Computed values

formula & case & theory & remark & result \\
\hline
titanium replacing one tantalum atom 0.9 Å below the nitrogen-terminated (10-11) face of ε-phase TaN & - & rev-vdW-DF2 & - & vertical offset of Ti above the highest atoms of the clean substrate -0.91 Å; distance of Ti from the ideal lattice position 0.04 Å; Ti–N nearest-neighbour distance 1.96 Å; Ti–Ta nearest-neighbour distance 2.82 Å; Bader charge on Ti 1.49 e; maximum displacement of the host atoms 0.04 Å \\
Ti substituted for one Si atom 5.4 Å below the Si-terminated C49-TiSi2(021) surface & a<c<b cell choice & rev-vdW-DF2 & the real surface would probably be partly covered by its own adatoms & vertical offset of Ti above the highest atoms of the clean substrate -5.71 Å; distance of Ti from the ideal lattice position 0.68 Å; Ti–Si nearest-neighbour distance 2.63 Å; distance of the titanium atom from the nearest neighboring titanium atom 2.65 Å; Bader charge on Ti 0.81 e; maximum displacement of the host atoms 0.34 Å \\
ZrSi2(021) slab with one Ti atom substituted at the Zr site 4.6 Å below its Si-terminated surface & axis convention c < a < b & rev-vdW-DF2 & - & vertical offset of Ti above the highest atoms of the clean substrate -4.66 Å; distance of Ti from the ideal lattice position 0.03 Å; Ti–Si nearest-neighbour distance 2.64 Å; Bader charge on Ti 1.16 e; maximum displacement of the host atoms 0.09 Å \\
Ti in place of one Ru atom 0.3 Å below the Ru(10-11) surface & - & rev-vdW-DF2 & - & vertical offset of Ti above the highest atoms of the clean substrate -0.14 Å; distance of Ti from the ideal lattice position 0.23 Å; Ti–Ru nearest-neighbour distance 2.54 Å; Bader charge on Ti 1.22 e; maximum displacement of the host atoms 0.07 Å \\